{"formula": "AuTaO4", "sg": "P21/m", "xc": "the RPA on the rivals' mixture (on r2SCAN's orbitals)", "E_RPA(compound) − E_RPA(competing phases) [meV atom⁻¹]": -23}
{"formula": "AlSi3C3N", "sg": "P3m1", "xc": "the RPA on the rivals' mixture (on r2SCAN's orbitals)", "E_RPA(compound) − E_RPA(competing phases) [meV atom⁻¹]": 31}